First-principles data

Calculations on the reaction Si-H + HBr → Si-Br + H2 of one molecule with one Si-H bond in silicon-rich a-SiN:H ([H] = 13 at.%, cell composition Si52N56H16) (at one 1.5 Å bond picked for a low transition state and for a low product, with the attacked Si bonded to 1 H, 2 N and 1 Si, and the leaving H to 1 Si, with the molecule beside it, before it reacts) with r2SCAN+rVV10 (remark: the glass is a bond-switching model) yield a distance from the attacked Si to the leaving H of 1.54 Å, a distance from the attacked Si to the molecule's Br of 3.76 Å, a distance from the molecule's Br to the transferred H of 1.52 Å and a distance from the leaving H to the transferred H of 1.15 Å.